[PBE0@PBE] In2GaAl3Sb6 (Cm, no. 8): calculated band gap = 1.29 eV